In2Po5 in C2/m, sheet, 2 layers by r2SCAN+D3(BJ) => hole effective mass (harmonic mean over directions) 0.416 m0
K5AuO2Te in P4/mmm by DFT-r2SCAN => hole effective mass (harmonic mean over directions) 2.067 m0, polycrystalline shear modulus in the Voigt-Reuss-Hill approximation 12.16 GPa, aggregate Young's modulus Y (VRH) 31.42 GPa, elastic constant C11 46.02 GPa, elastic constant C12 8.82 GPa, elastic constant C13 15.06 GPa
MgLaCuP2 in P3m1 by DFT-HSE06 => hole effective mass (harmonic mean over directions) 0.352 m0
CaNb2O6 (calcium metaniobate) in C2/m by SG4 => hole effective mass (harmonic mean over directions) 1.474 m0